[r²SCAN] Ta-doped rutile GeO₂ (P42/mnm) with 4.17% of the Ge sites substituted (1.5×10²¹ cm⁻³), without spin-orbit coupling, periodic arrangement of neutral dopant atoms, undoped bulk r2SCAN cell dimensions (remark: not checked against measurements; dopant states pin the Fermi level, so the carrier count is an estimate): mean energy of the lowest Ta d resonance in the minority spin channel of the conduction band relative to the VBM = 4.60 eV, lower edge of the lowest minority-spin Ta d band in the conduction band relative to the VBM = 4.43 eV, upper edge of the lowest minority-spin Ta d band in the conduction band, above the VBM = 4.84 eV, filling fraction of the lowest-lying minority-spin Ta d state in the conduction band = 0.0 %, localization on Ta of the lowest minority-spin Ta d level in the CB = 58 %